Formula & Symmetry & Theory & Remark & Bulk modulus [GPa] \\
\hline
ZrFeBiSrO$_6$ & R3, No. 146 & PBEsol & not the ground state & 129 \\